| Crystal | Symmetry | System | Method | Remark | Result |
|---|---|---|---|---|---|
| H6SiC2P2O6 | R-3 | - | r2SCAN+rVV10 | - | shear modulus 22 GPa; Young's modulus 49 GPa |
| Y(BF4)3 | R3c | - | DFT-r2SCAN | with most of the surface rearranged | flatness of the equilibrium shape 1 |
| Ba3AsCl3 | Pm-3m | - | r2SCAN+rVV10 | - | net moment 0.00 μB/atom |
| Co3Rh2Pd4 | Cm | - | DFT-r2SCAN | - | volume 13.6 Å³/atom |
| ZnRhO3 | C2/m | - | DFT-r2SCAN | - | net moment 0.20 μB/atom |
| CaPb2MgTe2O12 | Cmm2 | - | r2SCAN+rVV10 | - | density 6.81 g/cm³; energy above competing phases 28 meV/atom; cohesive energy 4.35 eV/atom |
| Hg3Pt2Ir3Te6 | Cmcm | - | DFT-r2SCAN | - | net moment 0.00 μB/atom |
| MgPd4 | P213 | (201) surface | DFT-r2SCAN | - | work function 4.56 eV |